Calculated properties

When t-HfO2 is calculated with PBE, the energy relative to the P21/c structure is 56.18 meV/atom.